Simulation summary

With GGA-PBEsol, we obtain for the polar Pca2₁ phase of ZrO2 with 6.25 cat.% Ti (film constrained in plane to the (001) net of the polar phase, biaxially strained by -3%, own lowest-energy orientation, alloy modeled by one Zr30Ti2O64 SQS) (remark: not checked against measurements) a pseudocubic short-axis length of 4.879 Å, a second-longest pseudocubic lattice parameter of 5.091 Å and a longest cell edge in the pseudocubic setting of 5.300 Å.